Calculations on Mg substituting for Al in B20 AlPt (Mg doping level: 12.5%) with PBEsol yield a density of states within about 0.4 eV of the Fermi level of 0.325 states/eV per atom.
Calculations on a neutral Rh vacancy (site 4 of 4) in Rh7In3 [P-1] (30-atom cell) with r²SCAN+D3(BJ) yield a density of states within about 0.4 eV of the Fermi level of 1.007 states/eV per atom.